First-principles data

1. cadmium mercury zinc telluride CdHgZn3Te5 in Cm, (010) slab, film thickness 4.4 Å: r2SCAN+D3(BJ)+SOC (remark: doubtful: it includes the strain energy of another functional's geometry) γ_surf 0.3 J/m2
2. intermetallic Mg4ZrZn5(110) in P4/mmm, film thickness 9.1 Å: DFT (r2SCAN) γ_surf 1.0 J/m2
3. yttrium nickel selenide Y2Ni2Se in R-3m, (11-20) slab, film thickness 7.8 Å: DFT (PBEsol) γ_surf 1.4 J/m2
4. sodium titanium oxide Na2TiO3 in C2/c, (001) slab, film thickness 5.0 Å: DFT (PBEsol) γ_surf 0.8 J/m2
5. Ga2AlP3 in Cc, (010) surface, 11.6 Å film: hybrid DFT (HSE06) γ_surf 1.0 J/m2
6. intermetallic ZrV2Ru3(110) in P4/mmm, film thickness 8.4 Å: SevenNet-0 (machine-learned potential) γ_surf 1.6 J/m2
7. FrAuI2Cl(100) in I4/mmm, film thickness 4.1 Å: DFT (PBEsol) γ_surf 0.2 J/m2
8. intermetallic RhZn2Ga(010) in P21/m, film thickness 4.1 Å: DFT (r2SCAN) γ_surf 1.2 J/m2
9. intermetallic HfCoNiIn(110) in F-43m, film thickness 6.6 Å: HSEsol (remark: doubtful: it includes the strain energy of another functional's geometry) γ_surf 2.2 J/m2
10. RaPo(110) in Fm-3m, film thickness 12.9 Å: r2SCAN+SOC (remark: doubtful: it includes the strain energy of another functional's geometry) γ_surf 0.5 J/m2
11. mercury phosphide HgP2 in P63/mmc, (11-20) slab, film thickness 8.2 Å: DFT (PBEsol) γ_surf 0.6 J/m2
12. intermetallic RuAl2(101) in I4/mmm, film thickness 5.9 Å: DFT (r2SCAN) γ_surf 2.5 J/m2
13. rubidium selenide Rb2Se5 in C2/m, (010) slab, film thickness 8.5 Å: DFT (r2SCAN) γ_surf 0.2 J/m2
14. intermetallic La4YSn3(100) in I4/mcm, film thickness 12.4 Å: DFT (r2SCAN) γ_surf 1.0 J/m2
15. KScO2 in P63/mmc, (11-20) surface, 4.8 Å film: SG4 (remark: doubtful: it includes the strain energy of another functional's geometry) γ_surf 1.1 J/m2
16. intermetallic Ru5PdGa6(001) in Immm, film thickness 12.7 Å: hybrid DFT (HSE06) (remark: doubtful: it includes the strain energy of another functional's geometry) γ_surf 2.1 J/m2
17. intermetallic Ca8PtIn2(001) in C2/m, film thickness 20.2 Å: hybrid DFT (HSE06) (remark: doubtful: it includes the strain energy of another functional's geometry) γ_surf 0.7 J/m2
18. intermetallic Nb2Pd(101) in I4/mcm, film thickness 6.0 Å: DFT (r2SCAN) γ_surf 2.2 J/m2
19. Y3Au2Ga in P4/mmm, (110) surface, 10.0 Å film: SG4 (remark: doubtful: it includes the strain energy of another functional's geometry) γ_surf 1.2 J/m2
20. francium scandium selenide FrScSe2 in P63/mmc, (11-20) slab, film thickness 10.0 Å: DFT (r2SCAN) γ_surf 0.4 J/m2
21. intermetallic Mg5Ag4Cu(101) in P4/mmm, film thickness 12.6 Å: DFT (r2SCAN) γ_surf 1.1 J/m2
22. CuTeSe(001) in P213, film thickness 12.6 Å: DFT (r2SCAN) γ_surf 0.2 J/m2
23. palladium gold tin antimonide PdAu2Sn2Sb2 in C2/m, (110) slab, film thickness 3.9 Å: DFT (r2SCAN) γ_surf 0.6 J/m2
24. indium gallium aluminum oxide InGa2AlO6 in C2/c, (110) slab, film thickness 13.0 Å: SevenNet-0 (machine-learned potential) γ_surf 0.8 J/m2
25. silver chloride AgCl in R3m, (11-20) slab, film thickness 4.2 Å: rev-vdW-DF2 (remark: doubtful: it includes the strain energy of another functional's geometry) γ_surf 0.2 J/m2
26. titanium tungsten oxide TiWO5 in Cm, (010) slab, film thickness 5.7 Å: hybrid DFT (HSE06) γ_surf 0.7 J/m2
27. BaVS3 in Cmc21, (010) surface, 5.7 Å film: DFT (PBEsol) γ_surf 0.4 J/m2
28. strontium calcium titanium oxide SrCaTi2O6 in I-42m, (100) slab, film thickness 10.8 Å: TPSS (remark: doubtful: it includes the strain energy of another functional's geometry) γ_surf 1.0 J/m2
29. intermetallic Zr3Au2Zn4(001) in C2/m, film thickness 7.0 Å: DFT (PBEsol) γ_surf 1.5 J/m2
30. intermetallic Ca6IrAg5(100) in Cmmm, film thickness 7.6 Å: HSEsol (remark: doubtful: it includes the strain energy of another functional's geometry) γ_surf 0.7 J/m2
31. intermetallic Ba2Ag3In6(10-10) in P-62m, film thickness 7.4 Å: hybrid DFT (HSE06) (remark: doubtful: it includes the strain energy of another functional's geometry) γ_surf 0.6 J/m2
32. SrCuBi in R3m, (11-20) surface, 4.6 Å film: hybrid DFT (HSE06) (remark: doubtful: it includes the strain energy of another functional's geometry) γ_surf 0.5 J/m2